Simulation summary

ordered HfSnS1.5Te0.5Se2 (Pm, No. 6) | PBE+D3(BJ) | volume: 25.1 A^3/atom
ordered CdS0.75Se0.25 (P3m1, No. 156) | Stillinger-Weber (force field) | volume: 25.5 A^3/atom